First-principles data

Q: What does isotropic Eliashberg theory in r2SCAN give for TaNbC in P3m1?
A: The superconducting temperature by isotropic Eliashberg theory in r2SCAN is 0.0 K.